Formula  Symmetry  Case  Theory  Result
CsLiSO₃·2H₂O  Cm  -  DFT (r2SCAN)  net spin moment 0.00 μB/atom
Ag1 S1 Sb1  Pnma  -  r2SCAN+rVV10  O₂ uptake by weight in the first reaction step 3.1 %
glaserite-type Rb₃NaRu₂O₈  -  -  hybrid DFT (HSE06)  calculated band gap 2.61 eV
Au1 Rb1 Te1  P6₃/mmc  -  r2SCAN+rVV10  enthalpy of formation -0.74 eV atom⁻¹
O8 Sn3 Sr2  P6₃mc  -  DFT (r2SCAN)  K0 107 GPa
La3AlO6  Cmc21  -  r2SCAN, Reuss's bound at 300 K  BR (300 K, r2SCAN) 117.2 GPa
Mg1 Mn5 O8  I4̄m2  -  r2SCAN+U  K0 143 GPa
NiAs-type CrSe  -  (213̄0) slab  DFT (r2SCAN)  surface energy 0.60 J m⁻²
Ca1 O8 P2 V2  C2/c  -  r2SCAN+U  net spin moment 0.00 μB/atom
AlB2-type YB₂  -  -  DFT-PBEsol  modulus of rigidity 161 GPa; Young's modulus (Y) 368 GPa
Ca1 Cr1 La1 Mo1 O6  Pc  -  r2SCAN+U  enthalpy of formation -2.90 eV atom⁻¹
Co1 Sn1  P2₁3  -  DFT (r2SCAN)  volume 15.9 Å3/atom